DFT results

At the PBEsol level, the band of the O-H stretch of OH bonded to Hf (the 3rd highest in wavenumber of 3 such; one mode per cell) at the reacting site before the step Hf-O-H* + Ti(OMe)4 → Hf-O-Ti(OMe)3* + MeOH (earlier: HfCl4 binds at O-H and loses Cl as HCl, then H2O replaces the grafted group's Cl with OH, releasing HCl (three times)) on (101)-oriented alpha-cristobalite SiO2 with 4.9 Q3 Si-OH surface sites per nm² (cell covering 1.6 square nanometres) shows a bond length averaged over the stretching bonds of 0.973 Å.